Computed values

| Formula | Space group | Method | Highest principal lattice thermal conductivity (LTC) at room temperature from an r2SCAN phonon BTE calculation [W/(m K)] |
|---|---|---|---|
| As₂Li₃Na₃ | P3̄m1, No. 164 | DFT-r2SCAN | 1.99 |